W4NiIr5Co6 (space group Cmc21), far pair | r2SCAN | minimum Ni–Ni separation 5.292 Å